(0001) Zr3N2 surface [R-3c], 5.2-Å-thick slab / GGA-PBE / surface energy 2.43 J/m2
TiZrCN [R3m], Ge substitutional on C (next to 3 Ti and 3 Zr), 1 of 8 replaced / rev-vdW-DF2 (remark: doubtful: it includes the strain energy of another functional's geometry) / substitution energy 3.53 eV
In2GaAlN4 [Pm], neutral antisite In on the Ga sublattice, 32-atom host supercell / GGA-PBE / mean outward shift of the defect site's first shell of neighbours 0.163 Å / largest shift of a host atom 0.171 Å
In2AlGaAs3Sb [Pm] / GGA-PBEsol / bulk modulus 57 GPa
(010) PtNiSi2 surface [Pmc21], 11.7-Å-thick slab / DFT-LDA / work function 4.79 eV
3R-WS2 [R3m], sheet, 5 layers / PBE+D3(BJ) (remark: doubtful) / electron affinity 3.91 eV
WMoSi4 [Imma], Ge substitutional on Si (next to 3 Mo, 5 Si and 2 W), 1 of 24 replaced / r²SCAN / density of states within about 0.4 eV of the Fermi level 0.098 states/eV per atom
PtNiAl2 [Pmn21] / GGA-PBE / density of states within about 0.2 eV of the Fermi level 0.355 states/eV per atom
Ta5NbC3 [Cm] / GGA-PBE / density of states within about 0.4 eV of the Fermi level 0.403 states/eV per atom
(11-20) A-type yttrium sesquioxide surface, 7.3-Å-thick slab / HSE06@PBE / ionization potential 5.60 eV
CoZnTe2 [P-3m1] / SevenNet-l3i5 (machine-learned potential) / bulk modulus 66 GPa
WMo3Se8 [Pmm2], neutral antisite Se on the Mo sublattice (site 2 of 3), relative to the pure elements, supercell of 24 atoms / MACE-MPA-0+D3(BJ) (machine-learned potential) / formation energy 3.99 eV